- Co1 Fe3 [Pmm2, orthorhombic]: PBE (remark: doubtful: it includes the strain energy of another functional's geometry) ΔE$_f$ 0.15 eV/atom